Within r2SCAN, a Cs$_{2}$GeI$_{4}$(100) slab (space group I4/mmm, no. 139) (14.5 Å film) is found to have an electron affinity χ of 3.70 eV.